First-principles data

tetragonal PbTiO3 (P4mm) | mBJ | onset of strong absorption (10 per μm) 3.940 eV | reflectance at 589 nm 16.24 % | refractive index at 589 nm 2.350 | extinction coefficient at 589 nm 0.000 | refractive index at 193 nm 2.650 | extinction coefficient at 193 nm 1.337; vs observed: refractive index 2.668 (ceramic, at 633 nm)
CaPd6Cu6 (C2/m), neutral Cu-on-Pd antisite (site 3 of 3), 26-atom cell | r²SCAN | mean outward shift of the defect site's first shell of neighbours -0.017 Å | largest shift of a host atom 0.047 Å
Nb5C4N (R-3m), point defect O_N, 1 in 4 | GGA-PBEsol | density of states within about 0.4 eV of the Fermi level 0.378 states/eV per atom
CsYMnBr6 (P312), (11-20) surface plane, 7.0 Å film | HISS | computed band gap 5.49 eV
WRh3 (P6_3/mmc), vanadium atom occupying a W lattice site, 1 in 6 | LDA | density of states within about 0.4 eV of the Fermi level 0.720 states/eV per atom
Pt2B (Pnnm), (010) surface, 11.2 Å film | vdW-DF3-opt1 (remark: doubtful: it includes the strain energy of another functional's geometry) | surface energy 2.32 J/m2
Ca4N2BrI (R-3m), (11-20) surface plane, 5.6 Å film | HSE | surface energy 0.80 J/m2
mu-Ta6Ni7, (10-11) surface plane, 8.2 Å film | r²SCAN | mean distance to the nearest neighbour 2.501 Å | distance between the film's outermost nuclei 7.463 Å | shortest distance between two atoms 2.366 Å
BaSrRh6Zn4 (P6/mmm) | HSE | transverse speed of sound in a polycrystal 2.457 km/s | elastic Debye temperature 313.0 K
Ta4SiSe8 (F-43m), point defect Bi_Si, 1 in 4 | vdW-DF3-opt2 (remark: doubtful: it includes the strain energy of another functional's geometry) | substitution energy 0.03 eV
Sn3Sb2Se6 (P-31m), Cu substituting for Sn (site 2 of 2), 1 in 9 | PET-OMat-S (machine-learned potential) | substitution energy 1.11 eV
TaRu6Ga5 (Cmmm) | PET-MAD-S 1.6 (machine-learned potential) | lowest optical phonon at the zone centre (negative if imaginary) 101.5 cm⁻¹
Ta3AlC2 (P6_3/mmc), point defect Mo_Ta (3-fold site), 1 in 24 | GGA-PBEsol | density of states within about 0.4 eV of the Fermi level 0.220 states/eV per atom
PdAuAgSn2 (P3m1) | GGA-PBEsol | volume 20.1 Å³/atom
TiMn2Ga5 (I4/mmm) | GGA-PBEsol | computed band gap 0.00 eV
La2Rh3Zn (R-3m), point defect In_Zn, 1 in 4 | r²SCAN | substitution energy -0.01 eV
Pd4NiCu3 (P4/mmm) | GGA-PBEsol | density of states within about 0.4 eV of the Fermi level 1.002 states/eV per atom | spin polarisation near the Fermi level -32.40 % | largest spin moment on one atom 0.883 μB
MnGeTe3 (R-3), nanosheet, 2 layers | rVV10 (remark: doubtful: this method may have relaxed the cell to another structure than the given one) | net moment 0.60 μB/atom
BeZnS2 (Pna2_1), (1 0 0) surface plane, 12.4 Å film | r2SCAN+D3(BJ) | surface energy 0.73 J/m2
NiZn13 (C2/m), (100) surface, 10.4 Å film | r²SCAN | density of states within about 0.2 eV of the Fermi level 0.273 states/eV per atom
Sc2Ga3Al3N8 (Pm) | r²SCAN | lattice constant a 5.663 Å | lattice constant b 3.231 Å | lattice constant c 10.27 Å
Ti3FePd12 (P-6m2), neutral Pd vacancy (next to 2 Fe, 8 Pd and 2 Ti), 48-atom cell | GGA-PBEsol | net spin moment of the cell 14.04 μB | largest spin moment on one atom 3.447 μB
CaYAuGe (F-43m) | GGA-PBEsol | volume 22.4 Å³/atom
CoAs2O6 (P-31m), (10-11) surface, 6.1 Å film | r²SCAN (remark: not the ground state) | net moment 0.33 μB/atom